Calculated properties

amorphous InGaZnO4 of low density (4.75 g/cm³), In atom (neighbours O at 2.08, 2.15, 2.17, 2.35 and 2.46 Å; nearest metal Ga at 2.96 Å; 2.09 Å from the defect) with the most spin in its sphere at an O vacancy (charge +1; the missing O was bonded to 2 In, 1 Ga and 1 Zn; nearest metals Ga at 2.1 Å, In at 2.1 Å, Zn at 2.6 Å, In at 2.6 Å and Zn at 3.5 Å) | r²SCAN (remark: not checked against measurements; a learned potential made the glass; this method's Ga and In couplings were 30 to 70% too small in two measured radicals; the isotropic part lacks core polarization; this form is never the stable one in HSE06) | ¹¹⁵In Fermi contact hyperfine coupling: 2007 MHz | smallest-magnitude principal value of the ¹¹⁵In hyperfine tensor: 1964 MHz | middle eigenvalue of the In-115 hyperfine matrix (ordered by magnitude): 1968 MHz | A_max(¹¹⁵In) (hyperfine principal value of largest magnitude): 2091 MHz